Computed values

compound, space group, system, method, electron affinity [eV]
Ca3Cl2Fe2O5, I4/mmm, "(103) slab, top layer half a layer of Ca, then Cl, from the bulk band edges", r2SCAN+U+rVV10, 2.75
La2N2Se, C2/c, "(001) slab, top layer half a layer of Se, then La, from the bulk band edges", r2SCAN, 1.60